At the DFT-HSE06 level, a Be substitutional on Si next to a B substitutional on C in 4H-silicon carbide (4H polytype, charge -2, spin 1/2, on the hexagonal site of Si and the quasi-cubic site of C, about Cs symmetry, nucleus: Si with 3 C at 1.89 to 1.91 Å and 1 B at 1.91 Å, 1.91 Å from the atom with the most spin, mean of 2 alike) (remark: the isotropic part lacks core polarization) shows an isotropic part of the ²⁹Si hyperfine tensor of 20.7 MHz and an axial component b of the ²⁹Si hyperfine tensor (A∥ = a + 2b) of -1.95 MHz.
According to DFT-r2SCAN, an In atom (bonded to 5 O; 3.26 Å from the defect) at an O vacancy (charge 0; the missing O was bonded to 4 In; nearest metals In at 1.7 Å, In at 2.2 Å, In at 2.4 Å, In at 2.8 Å and In at 3.3 Å) in amorphous ternary oxide containing indium and gallium in a mole ratio of 3 to 1 (remark: such values missed their lab check, which had only other elements; a learned potential made the glass; it may ionize in a larger cell) has a ¹¹⁵In quadrupole coupling C_Q (eQV_zz/h) of 165 MHz and a quadrupole asymmetry parameter η of 0.42.
According to collision-limit rate theory on ωB97M-V//ωB97X-D3(BJ), the gas-phase reaction of HfF4 with (CH3)3CNH2 to form Hf((CH3)3CNH)F3 by proton transfer and HF elimination (remark: this method missed its lab check on rates; no saddle was found, and the real rate may be far lower) has a common logarithm of an upper bound on the high-pressure-limit reaction probability per collision at 100 °C of -14.2, a common logarithm of an upper bound on the high-pressure-limit reaction probability per collision at 200 °C of -11.4, a common logarithm of an upper bound on the high-pressure-limit reaction probability per collision at 300 °C of -9.6 and a common logarithm of an upper bound on the high-pressure-limit reaction probability per collision at 400 °C of -8.3.
At the transition-state theory on r2SCAN+rVV10 level, the reaction O-WF5* + N2H4 → O-WF4(NHNH2)* + HF (co-reactant's ligand exchange; following O-H* + WF6 → O-WF5* + HF; the grafted W is bonded to one O of the surface) on α-cristobalite SiO2(101) with 4.9 Q3 silanols (single Si-OH) per nm² (in-plane supercell area 1.63 nm²) (remark: this method missed its lab check on barriers; a higher saddle may lie on the way; a lower path may exist; the products lie above the transition state) shows a base-10 logarithm of the per-site rate (s⁻¹, per free site) of barrier crossing from the gas at 1 Torr and 200 °C of -2.6, a base-10 logarithm of the per-site rate (s⁻¹, per free site) of barrier crossing from the gas at 1 Torr and 300 °C of -2.6, a base-10 logarithm of the per-site rate (s⁻¹, per free site) of barrier crossing from the gas at 1 Torr and 400 °C of -2.5, a log10 k_ads→TS (k in s⁻¹) at 100 °C of -3.7, a log10 k_ads→TS (k in s⁻¹) at 200 °C of -0.7 and a log10 k_ads→TS (k in s⁻¹) at 300 °C of 1.3.
According to LAK on r2SCAN geometries, the metal atom (of those within 4 Å) whose 1s level changes most at interstitial H (charge +1) in amorphous mixed oxide of indium, gallium and zinc in the atomic proportions 3:1:1 (remark: such values missed their lab check, which had only other elements; a learned potential made the glass; some sites aren't minima in HSE06; some sites include a lasting rearrangement of the glass) has a 22-site mean of the magnitude of C_Q = eQV_zz/h for In-115 where the atom in question is In of 224 MHz, an unsigned quadrupolar coupling C_Q of the ¹¹⁵In nucleus, lowest value among 22 sites where the species is In of 144 MHz, a magnitude of the ¹¹⁵In NQCC C_Q, highest of 22 In-occupied sites of 379 MHz, a 1σ scatter of absolute ¹¹⁵In C_Q values over 22 sites occupied by In of 63 MHz, a ¹¹⁵In NMR quadrupolar coupling magnitude abs(C_Q), averaged over the 8 sites with 5 In–O bonds each of 241 MHz and a ¹¹⁵In NMR quadrupolar coupling magnitude abs(C_Q), averaged over the 13 sites with 6 In–O bonds each of 208 MHz.
According to DFT-r2SCAN, the recoil ejection of Cl from the surface of GaN(0001) covered with ¾ Cl per top-layer Ga (T = 0 K, cell area A = 1.05 nm², outward recoil ⊥ surface, outermost Cl bound to 1 surface Ga) has a d(Cl–Ga) for the bond to the surface before the kick of 2.18 Å, a q_Bader of the kicked Cl (before the kick) of -0.60 e and an avg. Bader charge (bonded Ga neighbors, pre-kick) of 1.60 e.
According to B3LYP-D4/C-PCM, the fourth intermediate in the aqueous cleavage of the Si-N bond of Si(NH2)2(OH)-N(SiH3)2 (a cluster model of silicon nitride) by HF with HCl (3 further explicit waters, etchant at 1 mol/L, its parts already together, associative path; at this point: adduct) has a Si–N_LG distance (LG: leaving group) of 1.821 Å, a new-bond length d(Si–F) of 1.747 Å and a bond angle between the newly attached and departing groups of 91 degrees.
At the harmonic transition-state theory on RPBE//rev-vdW-DF2 level, the reaction SiF2CH3* → SiFCH3* + F* on Si-terminated Mo5Si3(110) shows a log10 kf(200 °C) in s⁻¹ of 8.3, a log10 kf(300 °C) in s⁻¹ of 9.0, a log10 kf(400 °C) in s⁻¹ of 9.6 and a log10 kb (s⁻¹ per site, unit coverages) at 300 °C of 8.6.
At the harmonic transition-state theory on RPBE//rev-vdW-DF2 level, the reaction Ru(acac)2(CO)2* → Ru(CH3C(O)CC(CH3)O)(acac)(CO)2* + H* on Al-terminated RuAl(100) precovered with 2.5 CH3 per nm² (1.61 nm² cell, acac: acetylacetonate) (remark: the barrier may be far too high, as the path may not begin at the reactant's lowest pose; may be too fast, as any rise to the separated fragments isn't counted) shows a log10 kf(200 °C) in s⁻¹ of -2.1, a log10 kf(300 °C) in s⁻¹ of 0.5 and a log10 kf(400 °C) in s⁻¹ of 2.4.
According to rev-vdW-DF2, the band of the rock of CH3 bonded to Si (mixed with the antisymmetric Si-C stretch of CH3 bonded to Si; the 2nd highest in wavenumber of 3 such; 2 modes per cell) at the reacting site after the step SiMe3Cl → SiMe3* + Cl* on adsorbate-free (-111) face of monoclinic-phase HfO2 (1.3 nm² per periodic cell) (remark: such values missed their lab check in r2SCAN+rVV10; the product may have lower forms) has an intensity-weighted harmonic frequency ΣI_iω_i/ΣI_i of 739 1/cm.
At the rev-vdW-DF2//r2SCAN+rVV10 level, the etch reaction ZrF4(s) + 2 Htfac(g) → ZrF2(tfac)2(g) + 2 HF(g) (tfac = trifluoroacetylacetonate) of periodic bulk crystal of ZrF4 in C2/c (remark: only r2SCAN+rVV10 has a lab check's verdict) shows an energy change of the overall reaction per etched atom of 1.68 eV.
At the rev-vdW-DF2 level, the elementary step (CH3)2NNH2* → CH3N(CH2)NH2* + H* on CH2CHCH2-covered Ir(111) with 2.9 preadsorbed CH2CHCH2 per nm² (slab cell with a surface area of 1.03 nm²) (remark: this method missed its lab check on clean surfaces' barriers; the layer rearranges into a higher form than its reference, and a lower one may exist) shows an activation energy from the adsorbed reactant of 0.58 eV and a change in transition-state energy from the clean surface, with both energies relative to the gas of 0.58 eV.
At the PBEsol on r2SCAN geometries level, interstitial Co in Ni2Si in Pnma (remark: not checked against measurements; it pushes an atom of Ni off its site) shows a dissolution energy of Co, referenced to bulk Co of 3.40 eV.
At the DFT (LDA) level, planar-constrained hexagonal h-ZnO with 4.17% of the cations replaced by Co (fully relaxed Zn46Co2O48 supercell, one special quasi-random structure) (remark: not checked against measurements) shows a unit-cell dimension a of 3.370 Å and a lattice constant c of 4.417 Å.
According to ωB97M-V/SMD//B3LYP-D4, the breaking of the silicon-silicon bond in SiH2(SiH3)-SiH3 (a molecular model of silicon) by the HF2⁻ ion in water (6 extra explicit H2O, [etchant] = 1 M, associative pathway) (remark: this method missed its lab check; the change with temperature is unreliable; rough, as its top isn't a saddle) has a ΔG‡ at 80 °C (maximum rise in G from the reactants or any prior minimum) of 119.9 kJ mol⁻¹ and a common logarithm of the transition-state theory (TST) rate per bond per second in 1 molar etchant at 80 °C of -4.9.
At the r2SCAN-D4//ωB97X-D3(BJ) level, the gas-phase dissociation BMe3(NHMe2) → BMe3 + HNMe2 (remark: not checked against measurements) shows a bond strength (BDE, 0 K) of 0.71 eV.
At the DFT-r2SCAN level, an O atom (bonded to 3 In and 1 Zn; 2.77 Å from the defect) at interstitial H (charge -1; as H on metal; nearest metals Zn at 1.6 Å, In at 1.9 Å, Zn at 2.2 Å, Zn at 3.1 Å and In at 3.2 Å) in amorphous ternary oxide containing indium and zinc in a mole ratio of 1 to 5 (remark: not checked against measurements; a learned potential made the glass; usually not the lowest form at this charge; includes a lasting rearrangement of the glass; without the cell's charged background, about 0.2 eV higher per unit of positive charge; with the core hole its sign may differ) shows an O 1s BE shift (initial state only) vs. mean O BE of the defect-free film of 0.01 eV and an O 1s binding energy shift in the initial-state approximation, relative to the same atom without the defect of 0.12 eV.
According to r2SCAN ΔSCF, an O atom (of a hydroxyl; neighbours Zn at 2.07 Å (which has 4 O), In at 2.27 Å (6 O), In at 2.37 Å (6 O); H at 0.970 Å; 0.97 Å from the defect) at interstitial H (charge +1; as a hydroxyl; nearest metals Zn at 2.4 Å, In at 2.7 Å, In at 2.7 Å, In at 2.8 Å and Zn at 2.9 Å) in amorphous mixed oxide of indium, gallium and zinc in the atomic proportions 2:1:2 (remark: a learned potential made the glass; without the cell's charged background, about 0.2 eV higher per unit of positive charge) has an O 1s binding energy relative to the average for oxygen in the defect-free film of 1.62 eV.
At the rev-vdW-DF2 level, Rh(CH2CHCH2)(CO)2* + O* → Rh(CH2CHCH2)(CO)* + CO2* on Rh(111) (7.9 O/nm² precoverage) (slab cell with a surface area of 1.01 nm²) (remark: this method missed its lab check on clean surfaces' barriers; the layer rearranges into a higher form than its reference, and a lower one may exist; the search may have missed a lower arrangement of the layer; the clean surface's value is doubtful) shows a change in transition-state energy from the clean surface, with both energies relative to the gas of 1.96 eV.
According to DFT-r2SCAN, H in an interstitial position next to a Re substitutional on W in 2H-tungsten diselenide (2H polytype, at the measured lattice, charge 0, C2v symmetry, local vibrational mode: the 2nd highest of 3) has a change in harmonic wavenumber upon deuteration at the defect's H site of -378.1 1/cm and a harmonic isotopic frequency ratio ω_H/ωD (D substituted for the H atom of the defect) of 1.410.
At the DD-PBE0 on HSE06 geometries level, a missing O atom next to an Y substitutional on Hf in hafnium silicate in I4_1/amd, #141 (charge 0, spin 1/2, about Cs symmetry, nucleus: Y with 7 O at 2.17 to 2.36 Å, part of the defect, 3.66 Å from the atom with the most spin) (remark: this charge is never the stable one; the isotropic part lacks core polarization) shows an isotropic HFCC of ⁸⁹Y of -10.9 MHz and an axial component b of the ⁸⁹Y hyperfine tensor (where A∥ = a + 2b) of -2.44 MHz.
According to harmonic transition-state theory on optB88-vdW//rev-vdW-DF2, cleavage of hydrogen from surface-bound CH3CH(CH2)NH2, with CH2CH(CH2)NH2 and H both staying adsorbed, on NiAl(100) terminated by aluminum (remark: the same calculation in rev-vdW-DF2 missed its lab check on barriers) has a log10 kf(200 °C) in s⁻¹ of -1.3, a log10 kf(300 °C) in s⁻¹ of 1.1, a log10 kf(400 °C) in s⁻¹ of 2.8 and a log10 kb (s⁻¹ per site, unit coverages) at 300 °C of -3.3.
According to HISS, an O self-interstitial in beta-gallium oxide in C2/m, #12 (M_tot = 1 μ_B at q = +1, M_tot = 0 μ_B at q = 0) (remark: the host also self-traps holes; such barriers missed their lab check, and real ones can be far lower) has a Marcus barrier for hole capture in charge state 0 of 0.01 eV.
According to TASK on r2SCAN geometries, Ge-doped InSb (F-43m, 4.5×10²⁰ cm⁻³, 3.12% of Sb sites substituted) (neutral dopant repeated periodically, cell clamped at the dopant-free r2SCAN+rVV10 lattice, SO coupling ignored) (remark: the same calculation in HSE06 missed its lab check) has a blue shift of the absorption edge of 0.371 eV, a hole effective mass from the plasma frequency of 0.363 m_e and an intraband plasma frequency of 1.31 eV.
According to harmonic transition-state theory on optB88-vdW//rev-vdW-DF2, the reaction MoCp2Cl2* → MoCpCl2* + (Cp)* on Mo(110) precovered with 5.7 CH3 per nm² (1.75 nm² cell) (remark: the same calculation in rev-vdW-DF2 missed its lab check on clean surfaces' barriers; any barrier to entering the layer is left out; no saddle, and the path may rise further; may be too fast, as any rise to the separated fragments isn't counted) has a log₁₀ of the reaction probability per gas-surface collision at 300 °C, without blocking by the layer of 0.0.
According to r2SCAN with HSE06 band edges, Be on Y's site in YAl3N4 in Cm (an ordered alloy) (remark: a charge may not be stable; the host's gap may be too narrow; this method missed its lab check) has a (1+/0) thermodynamic transition level above the valence band edge of 1.49 eV, a (1+/0) thermodynamic transition level below the conduction band edge of 2.22 eV, a (0/1-) thermodynamic transition level above the valence band edge of 1.58 eV and a (0/1-) thermodynamic transition level below the conduction band edge of 2.13 eV.
According to r2SCAN+rVV10//rev-vdW-DF2, the reaction W((CH3)3CN)2(N(CH3)2)2* → W((CH3)3CN)2(CH3NCH2)(N(CH3)2)* + H* on Si-terminated tetragonal WSi2(112) (remark: this method puts whole depositions too far uphill) has a ΔE_rxn (species adsorbed separately) of -0.12 eV.
At the one-shot HSE06 on r2SCAN+rVV10 orbitals and geometries level, a free-standing ZrO2 slab (parent phase: monoclinic P21/c, orientation: (001), cation layers: 6) (2×1 lateral cell (54 Å²), no adsorbates, 1 substitutional Ba at Zr sites and 1 V_O, dopants in the subsurface cation layer) (remark: not checked against measurements; includes a lasting rearrangement of the host; the k-mesh can miss a band edge) shows a dopant-side surface ionization potential of 8.35 eV, an energy from the valence band maximum to the vacuum level at the far face of 8.86 eV, an EEA at the dopant-side face of 2.85 eV, an electron affinity (EA) at the face farther from the dopants of 3.36 eV and a calculated band gap (counting any surface states) of 5.50 eV.
At the LAK on r2SCAN geometries level, an O atom (bonded to 3 In and 1 Zn; 3.27 Å from the defect) at interstitial H (charge -1; as a hydroxyl; nearest metals Zn at 2.6 Å, Zn at 2.6 Å, In at 2.6 Å, In at 2.8 Å and In at 2.8 Å) in amorphous In-Ga-Zn oxide (In:Ga:Zn = 2:1:3) (remark: such values missed their lab check; a learned potential made the glass; it may ionize in a larger cell; metals trap two of the electrons, and in HSE06 such forms are almost never as stable as charge +1; includes a lasting rearrangement of the glass) shows a ¹⁷O QCC (C_Q) of 2.93 MHz.
According to DFT-HSE06, N on Si's site with added H near the interface of Si2N2O on Si(001) (3.9 Å into the Si from interface 1) (remark: one site in one model; an unsure charge correction; not checked against measurements) has an E_bind of H (isolated-atom reference, positive = stable against loss of the atom), same charge +1 with and without the atom of 5.17 eV, an energy gained on binding a free hydrogen atom when the Fermi level lies at the valence band maximum of silicon of 4.99 eV and a binding energy relative to an isolated H atom with the Fermi level at Si midgap (positive = bound) of 4.28 eV.
According to ωB97M-V/C-PCM//B3LYP-D4, the aqueous cleavage of the Si-As bond of SiF3-AsH2 (a cluster model of arsenic-doped silicon) by HF (3 extra explicit H2O, [etchant] = 1 M, associative pathway) (remark: this method missed its lab check; the change with temperature is unreliable) has a common logarithm of the transition-state theory (TST) rate per bond per second in 1 molar etchant at 80 °C of 2.7.
According to DFT-r2SCAN, wurtzite-type ZnO containing Al at 4.17% of cation sites and charge-balancing cation vacancies at 2.08% of cation sites (no applied stress, one quasirandom Zn45Al2O48 supercell, lowest-energy route found for polarity inversion of 48 f.u., path unconstrained) (remark: not checked against measurements) has a switching barrier Eb of 47.7 meV per formula unit.